DFT results

r2SCAN on r2SCAN+rVV10 geometries predicts that a free-standing (-201) film of 6 cation layers cut from β (C2/m) Ga2O3 (indexed on a 12.2 × 3.0 × 5.8 Å cell, 2×1 cell, with 1 NH3 taken up on each face per 45 Å² cell) (remark: not checked against measurements) has a surface energy γ (mean of both faces, relative to the crystal and free NH3 at 0 K) of 0.63 J/m2, an energy relative to the bulk β (C2/m) phase and free NH3 at 0 K of 146.4 meV per cation and a reaction energy per NH3 taken up by the bare film (negative if exothermic) of -1.266 eV.

DFT-PBEsol gives Ti impurity at the fcc-Cu Σ13(510)[001] STGB (1 solute atom per 0.98 nm²) (remark: only its sign in r2SCAN was checked against measurements) a solute-induced change in the work of separation per solute atom in the Rice-Wang model, solute staying where cleavage leaves it (negative = embrittling) of 1.15 eV.

r2SCAN+rVV10 gives the reaction O-[C3H9Si]* + Ru(EtCp)2 → O-Ru(EtCp)* + [C3H9Si]EtCp (Ru(EtCp)2 = bis(ethylcyclopentadienyl)ruthenium) at a full inhibitor layer of (dimethylamino)trimethylsilane (bound by SiMe3(NMe2) + H* → SiC3H9* + C2H7N; 3.4 per nm²), less one molecule per cell, on a-InGaZnO4 (6.9 OH/nm²) (cell footprint 1.16 nm²) (remark: not checked against measurements; from a constrained structure, not a true saddle; one patch of a glass that a learned potential made; the slab has a lower form) an apparent barrier (transition state vs. separated reactants) of 5.26 eV and an activation barrier relative to the adsorbed state of 5.99 eV.

DFT-PBEsol predicts that migration of the N_O–V_O pair in orthorhombic HfO2 (space group Pca2_1) (path: the lowest for long-range travel along one line, charge +1) (remark: not checked against measurements) has a migration energy barrier of 1.30 eV.

r2SCAN + dilute-defect thermodynamics predicts that hexagonal VSi2 (space group P6_222) (Si-rich by 0.2 at.%) (remark: this method missed its lab check on diffusion in compounds) has a Q_eff for basal-plane diffusion via Si vacancies at 300 °C, E_f + Em of 3.82 eV and an in-plane (basal) effective diffusion activation energy for interstitial Si at 300 °C, sum of formation and migration energies of 4.37 eV.

r2SCAN on r2SCAN+rVV10 geometries gives a surface Ru atom (bonded to 9 Ru, and to I of the adsorbate; 1.2 Å below the adsorbate-free surface's top heavy atom) beside intact adsorbed EtI on Ru(0001), with a quarter layer of O in hcp hollows (2×2) (coverage 0.99 per nm²) a Bader charge on Ru in the ground state of -0.01 e and a final-state partial charge on Ru from Bader analysis, including the charge of the core hole of -0.30 e.

DFT (r2SCAN) predicts that H at the Ru(0001)/TiN(111) coincidence interface with N-terminated TiN (one solute per 1.01 nm² of interface, lattice-matched at 16:13 surface cells with a 13.9° twist, mismatch strain of 0.3% and 0.3% taken up by TiN) (remark: not checked against measurements; an idealized interface, with no sites tried inside the TiN) has a segregation energy from interstitial solution in bulk ruthenium to the energetically most favourable site (negative if bound) of 0.09 eV.

r2SCAN+rVV10 in VASP predicts that AlMe2Cl adsorbed on bare In0.5Ga0.5As(110) (coverage 0.69 per nm², intact) (remark: this method missed its lab check; the alloy is an ordered stand-in; counts from the monomer, though the vapour can be largely dimers) has an adsorbate binding energy Eb (more negative = stronger binding) of -1.69 eV.

RPBE on rescaled rev-vdW-DF2 geometries predicts that subsurface interstitial H under the Si-terminated Mo3Si(110) surface (1.5 H atoms/nm², most stable site up to 2.15 Å deep) (remark: the same calculation in rev-vdW-DF2 missed its lab check on pure metals) has an absorption energy of H relative to ½ H2(g) (negative = exothermic) of 0.82 eV and an energy relative to adsorbed H of 0.77 eV.

hybrid DFT (HSE06) gives orthorhombic LuPt (space group Pnma) (r2SCAN-relaxed structure, b < c < a) an areal ballistic conductance for transport normal to the (111) plane of 0.510 ×10¹⁵ S/m².

HSE06 (relaxed in HSE06) gives interstitial Cl in non-crystalline In-Ga oxide of metal ratio In:Ga = 3:1 (EF at the CBM, referenced to ½Cl2) (remark: a learned potential made the glass; not checked against measurements) a std. dev. of formation energy over sites, q = -1 of 0.27 eV.

PBEsol on r2SCAN+rVV10 geometries predicts that Sr2TiO4:Hf (Ruddlesden-Popper structure, 1 Hf in place of Ti per 4 f.u.) (SG P4/m, stress = 0, ideal RP axes a ≤ b) (remark: not checked against measurements) has an average a-axis dynamical effective charge of strontium of 2.37 e, an average Born effective charge of Sr along the b axis of 2.37 e, a Born effective charge along c averaged over all Sr ions of 2.73 e, an average a-axis dynamical effective charge of hafnium of 6.33 e, an average Born effective charge of Hf along the b axis of 6.33 e and a Born effective charge along c averaged over all Hf ions of 4.93 e.

optB88-vdW//r2SCAN+rVV10 predicts that the reaction O-H* + SiMe3(NEt2) → O-SiMe3* + HNEt2 (SiMe3(NEt2) = (diethylamino)trimethylsilane) on methyl-functionalized amorphous SiO2 (model of SiOCH) with 2.8 Si-CH3/nm² and 1.4 OH/nm² (cell footprint 1.45 nm²) (remark: r2SCAN+rVV10 missed its lab check on barriers; one patch of a glass that a learned potential made; the slab may have a lower form) has an activation barrier relative to the adsorbed state of 0.41 eV and an apparent barrier (transition state vs. separated reactants) of -0.65 eV.

rev-vdW-DF2 predicts that SiH4(ads) on O-precovered Mo(110) with an O areal density of 8.0 × 10^14 cm⁻² (1.12 nm² of surface per periodic cell) (remark: this method missed its lab check on clean surfaces; the layer rearranges into a higher form than its reference, and a lower one may exist; an adsorbed state may be short-lived; it may split as it lands) has an adsorption energy ΔE_ads (exothermic negative) of -1.96 eV and an adsorption energy difference from the bare surface (positive if weaker) of 0.49 eV.

LAK on r2SCAN geometries gives an In atom (neighbours O at 2.10, 2.13, 2.17, 2.18 and 2.20 Å; nearest metal Ga at 3.06 Å; 5.06 Å from the defect) at an O vacancy (charge +1; the missing O was bonded to 1 Ga and 2 Zn; nearest metals Zn at 1.8 Å, Ga at 1.8 Å, Ga at 2.8 Å, Zn at 2.9 Å and Zn at 3.4 Å) in amorphous mixed oxide of indium, gallium and zinc in the atomic proportions 1:3:6 (remark: a learned potential made the glass; it may ionize in a larger cell; this form is never the stable one in HSE06) a s-channel spin population in the atom's projector augmented-wave sphere of 0.003 electrons, an atomic p spin population (PAW sphere) of 0.001 electrons and an on-site d spin population (PAW sphere) of 0.000 electrons.

r2SCAN+rVV10 gives a single Se atom on a freestanding 1H-WS2 monolayer with one S vacancy in the top surface (TS geometry for crossing the membrane) (remark: bonds of the sheet break open; the guest pulls one of the sheet's atoms from its place) a total m_spin of 0.00 μB.